Simulation summary

A surface W atom (bonded to 10 W, and to O of the adsorbate; 0.1 Å above the adsorbate-free surface's top heavy atom; one of 2 alike) beside intact adsorbed W(CO)6 on bare W(110) (coverage 0.88 per nm²) was studied in r2SCAN ΔSCF on r2SCAN+rVV10 geometries (remark: its lab check passed, but had no case like this; partly dissociated, with a bond stretched by over 18%; at best metastable, as a reacted form is lower), where its W 4f7/2 binding energy (referenced to the Fermi level, calibrated to one measured line) equals 31.38 eV, its W 4f7/2 CLS relative to the substrate component equals -0.02 eV, its initial-state W 4f7/2 chemical shift referenced to the substrate signal equals 0.18 eV and its W 4f7/2 final-state shift vs. the substrate line equals -0.20 eV.